{"compound": "EtOH adsorbed on bare tetragonal W2N(001), of the β-Mo2N type", "system": "molecular adsorption, coverage 0.68 nm⁻²", "method": "rev-vdW-DF2", "remark": "the surface is metastable, as it has a lower form", "shortest O(adsorbate)-W(surface) bond length [angstrom]": 2.20}